Simulation summary

W2Nb5 (space group R-3m) by PBEsol => DOS within ~0.2 eV of EF 0.947 states/eV per atom